{"compound": "TaMnTe4", "space_group": "P2/m", "method": "HSE06", "net moment [μB/atom]": 0.7}
{"compound": "monoclinic Ga2Al3Sb5", "space_group": "C2, no. 5", "method": "r2SCAN", "mean distance from the Sb site to its 4 nearest neighbours [Å]": 2.669}